DFT results

NpSb2 (neptunium diantimonide) in Cmce, (110) face, 8.6 Å thick layer by DFT (PBEsol) → mean nearest-neighbour (NN) spacing 2.996 Å, film thickness t from the outermost nuclear positions 6.452 Å, shortest nearest-neighbor distance 2.934 Å
Ru3CoAl4, (100) film, ≈8-Å-thick layer, film plane {110} in the underlying cubic frame, outermost Al exchanged for Cu by DFT (PBEsol) → mean nearest-neighbour (NN) spacing 2.488 Å, thickness t measured between outermost atomic centres 6.551 Å, distance from a substituted site to the nearest host atom in the film 2.476 Å
MgSc3In2, (110) film, roughly 8 Å in thickness, outermost In sites occupied by Al by DFT (PBEsol) → mean nearest-neighbour (NN) spacing 2.972 Å, thickness t measured between outermost atomic centres 5.181 Å, distance from a substituted site to the nearest host atom in the film 2.972 Å
ZrNi2Si2 (100) in I4/mmm, 5.6 Å thick layer by r2SCAN meta-GGA → mean nearest-neighbour (NN) spacing 2.330 Å, film thickness t from the outermost nuclear positions 4.166 Å, shortest nearest-neighbor distance 2.186 Å
CaMg2Zn9 in C2/m, (100) surface, 4.2 Å film by r2SCAN meta-GGA → mean nearest-neighbour (NN) spacing 2.609 Å, film thickness t from the outermost nuclear positions 2.940 Å, shortest nearest-neighbor distance 2.474 Å
CuCoS2, (11-20) film, about 12 Å thick, orientation given in the ordered crystal's axes, with cadmium in place of the outermost cobalt by DFT (PBEsol) → mean nearest-neighbour (NN) spacing 2.159 Å, thickness t measured between outermost atomic centres 10.52 Å, distance from a substituted site to the nearest host atom in the film 2.458 Å
HgZn4S3Se2 in Imm2, (010) surface, 7.9 Å film by HSE06 hybrid DFT → mean nearest-neighbour (NN) spacing 2.356 Å, film thickness t from the outermost nuclear positions 6.484 Å, shortest nearest-neighbor distance 2.290 Å
RhAs2 in P21/c, (001) surface, 11.2 Å film by DFT (PBEsol) → mean nearest-neighbour (NN) spacing 2.393 Å, film thickness t from the outermost nuclear positions 9.241 Å, shortest nearest-neighbor distance 2.348 Å
Cs2AsF5 (100) in I4mm, 9.9 Å thick layer by r2SCAN meta-GGA → mean nearest-neighbour (NN) spacing 2.188 Å, film thickness t from the outermost nuclear positions 9.183 Å, shortest nearest-neighbor distance 1.783 Å
Sc4SbBi3 (110) in P2/c, 10.6 Å thick layer by r2SCAN meta-GGA → mean nearest-neighbour (NN) spacing 2.884 Å, film thickness t from the outermost nuclear positions 9.794 Å, shortest nearest-neighbor distance 2.747 Å
AuCoS2 (10-10) in R-3m, 3.8 Å thick layer by r2SCAN meta-GGA → mean nearest-neighbour (NN) spacing 2.193 Å, film thickness t from the outermost nuclear positions 4.268 Å, shortest nearest-neighbor distance 2.069 Å
ScZr2Au6 (010) in C2/m, 7.7 Å thick layer by r2SCAN meta-GGA → mean nearest-neighbour (NN) spacing 2.857 Å, film thickness t from the outermost nuclear positions 5.011 Å, shortest nearest-neighbor distance 2.815 Å
RuIr3 (110) in P4/mmm, 9.5 Å thick layer by r2SCAN meta-GGA → mean nearest-neighbour (NN) spacing 2.629 Å, film thickness t from the outermost nuclear positions 7.512 Å, shortest nearest-neighbor distance 2.598 Å
Ta5Au (100) in Cmmm, 5.1 Å thick layer by r2SCAN meta-GGA → mean nearest-neighbour (NN) spacing 2.724 Å, film thickness t from the outermost nuclear positions 3.837 Å, shortest nearest-neighbor distance 2.680 Å
MgGa2GeN4 (100) in I-42m, 4.6 Å thick layer by r2SCAN meta-GGA → mean nearest-neighbour (NN) spacing 1.872 Å, film thickness t from the outermost nuclear positions 4.316 Å, shortest nearest-neighbor distance 1.806 Å
Ca2Cu3Ge (10-10) in P6_3/mmc, 13.8 Å thick layer by r2SCAN meta-GGA → mean nearest-neighbour (NN) spacing 2.669 Å, film thickness t from the outermost nuclear positions 12.71 Å, shortest nearest-neighbor distance 2.449 Å